| Formula | Space group | Case | Theory | Remark | Result |
|---|---|---|---|---|---|
| InN2Y | P4/mmm | (110) face, slab thickness = 4.8 Å | vdW-DF-cx | doubtful | density of states within about 0.2 eV of the Fermi level 0.105 states/eV per atom |
| MoReS4 | Cm | sheet, 1 monolayer | GGA-PBE | - | density of states within about 0.2 eV of the Fermi level 0.521 states/eV per atom |
| Hf2TiN3 | Immm | (001) surface, 4.7 Å film | rev-vdW-DF2 | - | density of states within about 0.2 eV of the Fermi level 0.730 states/eV per atom |
| TaW3 | R-3m | (0001) surface, 3.7 Å film | r²SCAN | - | density of states within about 0.2 eV of the Fermi level 1.102 states/eV per atom |
| CMoTi | P3m1 | (11-20) face, slab thickness = 4.5 Å | GGA-PBE | - | density of states within about 0.2 eV of the Fermi level 0.845 states/eV per atom |
| MoW2 | P-3m1 | (10-10) face, slab thickness = 11.6 Å | GGA-PBEsol | - | density of states within about 0.2 eV of the Fermi level 0.664 states/eV per atom |
| L12 ScIr3 | Pm-3m | (111) surface, 11.2 Å film | GGA-PBE | - | density of states within about 0.2 eV of the Fermi level 1.032 states/eV per atom |
| fcc Ni | - | (111) face, slab thickness = 7.9 Å | revPBE | - | density of states within about 0.2 eV of the Fermi level 1.633 states/eV per atom; spin polarisation near the Fermi level -80.00 %; largest spin moment on one atom 0.692 μB |